Tl2SnTe5 (I4/mcm): calculated and measured properties

Density: experiment: 7.54 g/cm³ (tetragonal, directly measured density); 7.4 g/cm³ (tetragonal, X-ray density, calculated from lattice parameters) | calculated: DFT-r2SCAN 6.96 g/cm³; r2SCAN+rVV10 7.25 g/cm³